Simulation summary

## an O vacancy with 2 La in place of 2 Hf beside it near the interface of orthorhombic HfO2(100) on amorphous SiO2, 0.7 Å into the orthorhombic HfO2 from interface 1
HSE results
remark: one site in one model; a metastable level; includes a wider rearrangement of the stack; this method missed its lab check
transition level above valence band of orthorhombic HfO2 (0/-1): 5.93 eV
transition level above valence band of orthorhombic HfO2 (-1/-2): 4.94 eV